Calculated properties

At the r2SCAN+rVV10 level, a (101)-oriented TiO2/SnO2 superlattice in the rutile structure (period of 3 + 1 cation planes, relaxed to zero stress, Pc symmetry) (remark: not checked against measurements; the rutile cell can't hold a distortion that may lower it) shows an average bond length at the Ti sites of 1.954 Å, a minimum Ti bond distance d_min of 1.887 Å, a Ti effective coordination number of 5.8, a maximum atomic displacement of Ti relative to its ideal position of 0.16 Å, an average bond length at the Sn sites of 2.045 Å and a minimum Sn bond distance d_min of 2.020 Å.
At the r2SCAN+rVV10 level, anatase-phase TiO2 in which 1 Y and 1 P replace Ti atoms in a cell of 16 formula units (configuration: lowest-energy found, stress: none, space group: Pm) (remark: not checked against measurements) shows an average bond length at the Ti sites of 1.936 Å, a Ti effective coordination number of 5.6, an average bond length at the Y sites of 2.196 Å, an Y effective coordination number of 5.3, an average bond length at the P sites of 1.556 Å and a P effective coordination number of 4.